Simulation summary

Task: estimate the r²SCAN result for BaCuPo2O7 (Ama2).
Answer: formation enthalpy -1.31 eV per atom

Task: estimate the r²SCAN result for CaPd4P3 (P4/mmm).
Answer: formation enthalpy -0.74 eV per atom

Q: What does r²SCAN give for RbTe₂O₆ (Fd-3m, No. 227)?
A: The formation enthalpy is -1.26 eV per atom.

Q: What does r²SCAN give for RaGa₂Sb₂O₇ (R32, No. 155)?
A: The formation enthalpy is -2.01 eV per atom.